Relaxed structures from a DFT study of the gas-phase protolysis CoCl2 + (CH3)3CNH2 → Co((CH3)3CNH)Cl + HCl

They can include metastable forms and fragments. Learned potentials proposed many of the starting structures.

A free molecule (4 C, 1 Cl, 1 Co, 10 H and 1 N atoms, quartet), relaxed in ωB97X-D3(BJ):
17
pbc="F F F"
Co 1.895 1.769 0.12
C 0.818 -0.747 0.763
H 0.512 -1.754 1.086
H 1.017 -0.159 1.679
H 1.762 -0.861 0.197
C -0.254 -0.068 -0.098
C -1.552 0.087 0.707
H -1.373 0.68 1.617
H -2.317 0.607 0.107
H -1.961 -0.894 1.001
C -0.514 -0.897 -1.364
H 0.414 -1.014 -1.945
H -1.257 -0.397 -2.006
H -0.901 -1.898 -1.114
N 0.273 1.251 -0.46
H -0.374 1.771 -1.04
Cl 3.81 2.525 0.748

The reactants' complex (4 C, 2 Cl, 1 Co, 11 H and 1 N atoms, quartet), relaxed in ωB97X-D3(BJ):
19
pbc="F F F"
Co 1.68 -1.197 1.54
Cl 0.789 -3.164 1.697
Cl 3.564 -0.121 1.332
C -1.463 -0.766 -0.127
H -2.247 -0.415 0.565
H -1.109 -1.749 0.217
H -1.92 -0.884 -1.12
C -0.312 0.237 -0.2
C -0.82 1.624 -0.603
H 0.009 2.35 -0.656
H -1.298 1.586 -1.593
H -1.565 1.997 0.118
C 0.772 -0.246 -1.167
H 1.655 0.411 -1.143
H 0.382 -0.269 -2.195
H 1.095 -1.272 -0.92
N 0.311 0.315 1.164
H -0.418 0.413 1.866
H 0.893 1.15 1.224
